DFT results

* rhombohedral HfSSe (R3m): GGA-PBEsol (remark: doubtful: the gap is so narrow that the bands may be crossed or inverted) calculated minimum vertical band gap 0.989 eV
* rhombohedral BiSbTe3 (R3m), 2D form, 3 layers thick: PBE0@PBE calculated minimum vertical band gap 0.964 eV